Computed values

Ba2MgF6 (I4/mmm) was studied in WC, where its E_form equals -3.94 eV per atom.
Within SOGGA, CdLa2N2 (I4/mmm) is found to have an E_form of -1.02 eV per atom.
Within HSE06, KCs₂OI (P4/mmm, #123) is found to have an E_form of -1.26 eV per atom.
Within PBEsol, Lu₂MgC₂ (P3̄m1, #164) is found to have an E_form of -0.05 eV per atom.
Mg4Al (Immm) was studied in r2SCAN, where its E_form equals 0.03 eV per atom.
Cd₂Hg₂Se₃Te (Pm, #6) was studied in AM05, where its E_form equals -0.37 eV per atom.
Cu₃Au₂ (R3̄m, #166) was studied in LDA, where its E_form equals 0.13 eV per atom.
RuCo3Al4 (P4/mmm) was studied in LDA, where its E_form equals -0.65 eV per atom.
Within MACE-MPA-0 (machine-learned potential), AuIn₄Sb₅ (Imm2, #44) is found to have an E_form of -0.07 eV per atom.
MgPd4Zn2Ga (P4/mmm) was studied in PBEsol, where its E_form equals -0.64 eV per atom.
Within AM05, La₂B₃C (Imm2, #44) (remark: doubtful: it includes the strain energy of another functional's geometry) is found to have an E_form of -0.24 eV per atom.
Within r2SCAN, Y3RhZn2 (P4/mmm) is found to have an E_form of -0.57 eV per atom.